In (P63/m), (11-20) surface, 8.8 Å film by BLYP (remark: doubtful) -> density of states within about 0.2 eV of the Fermi level 0.450 states/eV per atom